DFT results

Calculations on beta1-Cu3Al (space group Fm-3m) (+0.75% biaxial strain in the (110) plane) with EAM (force field) yield an energy relative to the unstrained cell of 1.303 meV/atom and a mean in-plane stress, positive in tension of 2.337 GPa.